DFT results

| Formula | Symmetry | Case | experiment | Functional | Result |
|---|---|---|---|---|---|
| KNaEuNbO₅ | P4/nmm | - | - | r²SCAN | energy of formation -2.77 eV per atom |
| PtAuInBi | P-6m2 | - | - | r²SCAN | shear modulus 25 GPa; Young's modulus 69 GPa |
| Ca₂GeO₄ | Pnma | - | - | DD-RSH-CAM with spin-orbit coupling | computed excess of the least direct gap over the band gap by DD-RSH-CAM 0.05 eV |
| Ni3PtZn4 | P4/mmm | spin-orbit: if heavy | - | the Boltzmann equation for a metal (on r2SCAN's electron-phonon coupling, with PBEsol's spin-orbit correction) | phonon-limited resistivity at 300 K in r2SCAN, with any correction for spin-orbit coupling 4.65 μΩ cm; phonon-limited resistivity at 300 K along the best direction in r2SCAN, with any correction for spin-orbit coupling 3.87 μΩ cm; ratio of the highest to the lowest resistivity by direction in r2SCAN, with any correction for spin-orbit coupling 1.34; mean free path of electrons at 300 K in r2SCAN, with any correction for spin-orbit coupling 27.7 nm; Drude lifetime of the electrons at 300 K in r2SCAN, with any correction for spin-orbit coupling 30.0 fs |
| La₂PbSe | I4₁/amd | - | - | r2SCAN+rVV10 | computed band gap 0.00 eV |
| DyCu2BS4 | P3121 | (10-12) surface | - | r²SCAN | surface energy 0.50 J/m² |
| Ag₂Co₂In(PO₄)₃ | C2/c | - | - | r2SCAN+U | bulk modulus 129 GPa |
| 3R-CuScO₂ | - | temperature: 300, grain: 20 | - | r2SCAN+U | lattice thermal conductivity along c at 300 K by the Boltzmann equation in r2SCAN+U 32.39 W/(m K) |
| B2P2O7F2 | P1 | - | - | r²SCAN | volume 11.1 Å³ per atom |
| Y₂AlTeSeBr₃Cl₂ | C2/c | - | - | HSE | computed band gap 3.55 eV |
| Li₅Pd₄Pt | P4/m | - | - | r²SCAN | bulk modulus 88 GPa |
| SnGe2N4 | R-3m | - | - | a learned potential, harmonic, on a structure that the potential relaxed and DFT didn't | lowest optical phonon at Γ (negative if imaginary) by a learned potential 99 cm⁻¹; highest phonon at Γ without the LO shift by a learned potential 902 cm⁻¹; lowest phonon among the waves that double the cell (negative if imaginary) by a learned potential 40 cm⁻¹; most imaginary phonon (negative, or 0 if there is none) by a learned potential 0 cm⁻¹; top of the phonon spectrum by a learned potential 904 cm⁻¹; mean phonon frequency by a learned potential 451 cm⁻¹ |
| Mg₂HfTiN₄ | R3̄m | - | - | r²SCAN | shear modulus 153 GPa; Young's modulus 368 GPa |
| AlSi8S | P-3m1 | - | - | rev-vdW-DF2 | density 2.27 g/cm³; energy above competing phases 11 meV/atom |
| MgCu3 | Pm-3m | - | - | r2SCAN, from the Fermi surface | mean plasma frequency 8.75 eV |
| TlSn₂Br₅ | Pna2₁ | - | - | r2SCAN+rVV10 | density 5.48 g/cm³; energy above competing phases 17 meV/atom; cohesive energy 2.95 eV/atom |
| V3W | R-3m | (21-31) surface | - | GGA-PBEsol | surface energy 3.18 J/m² |
| MgCdZn₂Te₄ | Cm | carriers: both | - | HSE06 with spin-orbit coupling where it matters, over all directions | mean electron mass 0.14 electron masses |
| Zn₂AlTaN₄ | Pna2₁ | - | - | HSE | computed least direct gap 4.11 eV; density 6.80 g/cm³; energy above competing phases 7 meV/atom |
| Fe2CoAs2P4 | Pbca | - | - | r²SCAN | bulk modulus 168 GPa |
| Na₂PdH₄ | P4/mmm | - | - | r2SCAN+rVV10 | bulk modulus 27 GPa |
| NiMnF₆ | R3̄ | (0001) surface | - | r2SCAN+U | surface energy 0.61 J/m² |
| CuAu-ordered CuAlS₂ | - | - | CuAlS2 (chalcopyrite, I-42d): band gap = 3.5 eV | r²SCAN | computed band gap 1.96 eV |
| NiHf₂S₄ | Fd3̄m | - | - | r2SCAN's bands fitted to HSE06's (with spin-orbit coupling) | band gap of the bands used, in HSE06 with spin-orbit coupling, negative for an overlap 0.03 eV |
| sulvanite-type Cu₃TaS₄ | - | - | band gap = 2.75 eV (sulvanite) | HISS | computed band gap by HISS 3.28 eV; computed excess of the least direct gap over the band gap by HISS 0.54 eV |
| AlF₃ | P4/nmm | - | AlF3 (R-3c): refractive index = 1.376 | r2SCAN, of the electrons alone, at long wavelengths | birefringence 0.003; refractive index 1.360 |
| Er₂Hg₃Ga | P3m1 | - | - | r²SCAN | energy of formation -0.53 eV per atom |
| FeCoB₂ | Pmc2₁ | - | - | r²SCAN | volume 7.8 Å³ per atom |
| ZnCoO₂ | Pmc2₁ | - | - | r2SCAN+U | net moment 0.00 μB per atom |
| YTaIr₂Sb₂ | I4̄2d | - | - | r²SCAN | volume 21.4 Å³ per atom |
| tetradymite-type Sb₂Te₂Se | - | - | - | r2SCAN+rVV10 | density 6.15 g/cm³; energy above competing phases -11 meV/atom; cohesive energy 2.84 eV/atom |
| Ba₄Sr₄PbFe₄Hf₂O₁₆Br₆ | Pmna | - | - | r2SCAN+U | net moment 0.00 μB per atom |